Computed values

* AlN(10-10) passivated with NH$_{2}$ on Al and H on N, one on each top-layer atom, reaction N-H* + AlMe3 → N-AlMe2* + CH4 (first ligand exchange), 0.93 nm² surface cell: transition-state theory on rev-vdW-DF2//r2SCAN+rVV10 (remark: r2SCAN+rVV10 missed its lab check on barriers; a higher saddle may lie on the way; other bonds change too) lg(k/s⁻¹), adsorbed state → TS, at 100 °C -0.4, lg(k/s⁻¹), adsorbed state → TS, at 200 °C 2.3, lg(k/s⁻¹), adsorbed state → TS, at 300 °C 4.0, lg(k/s⁻¹), adsorbed state → TS, at 400 °C 5.2
* InGaZnO$_{4}$ in a low-density amorphous state at 5.24 g/cm³, O atom (bonded to 2 In and 1 Zn; 3.52 Å from the defect) at an O vacancy holding two H (charge +2; as one H on metal and a hydroxyl; the missing O was bonded to 2 Ga and 1 Zn; nearest metals Ga at 1.9 Å, Ga at 1.9 Å, Zn at 2.6 Å, In at 3.6 Å and Ga at 3.8 Å): LAK on r2SCAN geometries (remark: such values missed their lab check; a learned potential made the glass) ¹⁷O C_Q 3.65 MHz
* titanium trialuminide (I4/mmm, no. 139), fluorine trapped by the titanium vacancy, fluorine with 3 Al in its first coordination shell: r2SCAN meta-GGA nearest F–Al separation 1.90 Å, F offset from the closest perfect-lattice Ti position (a vacancy) 1.39 Å
* B/Pt(111) adlayer system with atomic B, surface cell area 1.29 nm²: r2SCAN+rVV10//rev-vdW-DF2 (remark: the surface itself rearranges; may be far too high, as forms that rebuild the surface were set aside) average formation energy per adsorbed species at 7.0 per square nanometre, relative to BH$_{3}$ and H$_{2}$ in the gas phase -1.89 eV, average formation energy per adsorbed species at 9.3 per square nanometre, relative to BH$_{3}$ and H$_{2}$ in the gas phase -1.78 eV, average formation energy per adsorbed species at 14.8 per square nanometre, relative to BH$_{3}$ and H$_{2}$ in the gas phase -1.42 eV, average formation energy per adsorbed species at 21.8 per square nanometre, relative to BH$_{3}$ and H$_{2}$ in the gas phase -1.16 eV, average formation energy per adsorbed species at 23.3 per square nanometre, relative to BH$_{3}$ and H$_{2}$ in the gas phase -1.06 eV
* transition state in the aqueous cleavage of the In-O bond of In(OH)2(H2O)-OSi(OH)3 (a cluster model of a silicate of In) by OH⁻, 3 further explicit waters, etchant at 1 mol/L, hydrolysis; at this point: In-O breaks: ωB97M-V/SMD//B3LYP-D4 Wiberg index of the scissile In–O bond to the leaving group 0.08, IAO atomic charge at the In centre 1.58 e, IAO atomic charge on the departing O atom -0.91 e
* gas-phase conversion of TiI4 to Ti(SiH3)I3 via silylation by Si2H6 with release of SiH3I: CCSD(T)//ωB97X-D3(BJ) (remark: not checked against measurements; its basis overbinds saddles with such heavy atoms, so the barrier is probably too low) 298 K activation enthalpy for the singlet channel measured from the separated-reactant asymptote 157.2 kJ/mol
* Si$_{2}$Cl$_{6}$ on Mo(110) precovered with 0.5 ML O in threefold hollow sites, (2×1) cell, coverage 0.89 per nm², reacted: split into Si2Cl4 (on O) and 2 × Cl (on Mo), 2 Si-Cl bonds opened: rev-vdW-DF2 (remark: not checked against measurements; other products may be lower) E$_{ads}$ for reactive adsorption from the gas phase (negative if exothermic) -2.90 eV
* amorphous In-Zn-O with In:Zn = 5:1, O atom (bonded to 4 In; 3.19 Å from the defect) at interstitial H (charge -1; as a hydroxyl; nearest metals In at 2.5 Å, In at 2.6 Å, In at 2.6 Å, In at 2.7 Å and In at 3.0 Å): LAK on r2SCAN geometries (remark: such values missed their lab check; a learned potential made the glass; it may ionize in a larger cell; metals trap two of the electrons, and in HSE06 such forms are almost never as stable as charge +1; includes a lasting rearrangement of the glass) ¹⁷O C_Q 2.43 MHz